Simulation summary

HI* → H* + I* on Si-terminated tetragonal WSi2(112) with 14.5 preadsorbed O atoms per nm², lateral cell area: 1.24 nm² by rev-vdW-DF2 (remark: the layer has a lower arrangement that the search missed; the barrier may be too high, as the path starts above the reactants' lowest state; the surface itself rearranges; the layer rearranges into a higher form than its reference, and a lower one may exist; may include a further rebuilding of the surface) → I-H distance in the transition state (breaking bond) 1.80 Å, magnitude of the transition state's imaginary frequency (rigid slab) 358 cm-1, net Bader charge on the adsorbate in the transition state -0.04 e, zero-point correction to the forward barrier -0.08 eV
reaction HI* + O* → OH* + I* on Sc/Si-terminated ScSi(010) (axes c < a < b) by rev-vdW-DF2 → I-H distance in the transition state (breaking bond) 1.68 Å, H-O distance in the transition state (forming bond) 3.12 Å, magnitude of the transition state's imaginary frequency (rigid slab) 38 cm-1, net Bader charge on the adsorbate in the transition state -1.36 e, zero-point correction to the forward barrier 0.01 eV